DFT results

Task: estimate the r²SCAN+rVV10 result for the reaction O-H* + Ru(tmm)(CO)3 → O-Ru(CO)3(tmm·H)* (Ru(tmm)(CO)3 = tricarbonyl(trimethylenemethane)ruthenium) on amorphous MoO$_3$ with 4.1 OH/nm² (model of the native oxide on Mo) (1.46 nm² cell) (remark: one patch of a glass that a learned potential made).
Answer: length of the H-C bond created by the reaction, measured in the product 1.09 Å and length of the Ru-O bond created by the reaction, measured in the product 2.09 Å

Task: estimate the r²SCAN+rVV10 result for the reaction N-H* + IMe → N* and (IMe·H)* (IMe = 1,3-dimethylimidazol-2-ylidene) on non-crystalline Si$_3$N$_4$ with 4.3 surface NH$_2$ and 4.3 surface NH per square nanometer (1.16 nm² cell) (remark: its edge-sharing tetrahedra may be unusually reactive; one patch of a glass that a learned potential made; the slab has a lower form).
Answer: length of the H-C bond created by the reaction, measured in the product 1.12 Å

Task: estimate the r²SCAN+rVV10 result for the reaction N-H* + Ru(dmbd)(CO)3 → N-Ru(CO)3(dmbd·H)* (Ru(dmbd)(CO)3 = tricarbonyl(2,3-dimethylbutadiene)ruthenium) on NH$_2$/NH$_3$-terminated AlN(0001), with NH$_2$ on 3/4 and NH$_3$ on 1/4 of the topmost Al atoms (1.00 nm² cell) (remark: includes a surface proton's move; the polar slab has an unscreened field).
Answer: length of the H-C bond created by the reaction, measured in the product 1.17 Å and length of the Ru-N bond created by the reaction, measured in the product 2.31 Å

Task: estimate the r²SCAN+rVV10 result for the reaction O-H* + Ru(C6H6)(chd) → O-Ru(chd)(C6H6·H)* (Ru(C6H6)(chd) = (benzene)(1,3-cyclohexadiene)ruthenium) on amorphous SiO2 with 4.1 OH per nm² (1.45 nm² cell) (remark: one patch of a glass that a learned potential made; the slab has a lower form).
Answer: length of the H-C bond created by the reaction, measured in the product 1.09 Å and length of the Ru-O bond created by the reaction, measured in the product 2.17 Å

Q: What does r²SCAN+rVV10 give for the reaction O-H* + Ru(tmm)(CO)3 → O-Ru(CO)3(tmm·H)* (Ru(tmm)(CO)3 = tricarbonyl(trimethylenemethane)ruthenium) on TiN(111) covered by a complete O layer continuing the N sublattice, with H on one third of the O atoms (0.93 nm² cell)?
A: The length of the H-C bond created by the reaction, measured in the product is 1.09 Å and the length of the Ru-O bond created by the reaction, measured in the product is 2.32 Å.